First-principles data

When Sc6Ru5Pt (Immm) is calculated with DFT (r2SCAN), the DOS at E_F with SOC is 0.52 per eV per atom and the atomisation energy per atom including spin-orbit effects is 5.71 eV atom⁻¹. When Co2Zn (C2/m) is calculated with DFT (r2SCAN), the average volume per atom is 11.5 Å^3/atom. When Al4Rh5Zn (P4/mmm, no. 123) is calculated with DFT (r2SCAN), the B_0 is 211 GPa. We ran r2SCAN+U on F6Ni2Rb (Fd-3m, no. 227) and found that its average volume per atom is 14.2 Å^3/atom. We ran DFT (r2SCAN) on Hf3Mo2Zn (Cmmm) and found that its ε_2 at 3 eV excluding the intraband (Drude) term is 21 and its ε_2 at 5 eV excluding the intraband (Drude) term is 11. When Pd2SbTe3 (P-3m1) is calculated with DFT (r2SCAN), the R(450 nm) is 71 %, the R(550 nm) is 70 %, the R(633 nm) is 71 % and the R(650 nm) is 71 %. When In2Pd3Sc (P4/mmm, no. 123) is calculated with DFT (r2SCAN), the CIELAB lightness is 76, the CIE 1976 a* coordinate is 0.00, the CIELAB yellow-blue coordinate b* is 10 and the CIELAB chroma is 10. We ran r2SCAN+rVV10 on AuBa2Bi3Pd4 (P-4m2, no. 115) and found that its calculated band gap including spin-orbit coupling is 0.00 eV. When Ag5BiSe6 (C2/m, no. 12) is calculated with DFT (r2SCAN), the DOS at E_F with SOC is 0.43 per eV per atom. We ran r2SCAN+rVV10 on C11H7Br2N5O6 (P-1, no. 2) and found that its average QTAIM charge of C is 0.48 e, its average QTAIM charge of H is 0.32 e, its average QTAIM charge of O is -0.73 e, its average QTAIM charge of N is -0.63 e and its average QTAIM charge of Br is -0.03 e. When Ba5Bi5Ga2 (C2/m, no. 12) is calculated with r2SCAN+rVV10, the Bi 6s-band center vs. E_F (occupied states) is -10.40 eV, the 6p orbital population per Bi atom (occupied states) is 4.2 and the Bi 6p-band center vs. E_F (occupied states) is -1.75 eV. When HfZrO4 (P21/c) is calculated with DFT (r2SCAN), the energy separation ΔE to the next valence band is 0.47 eV.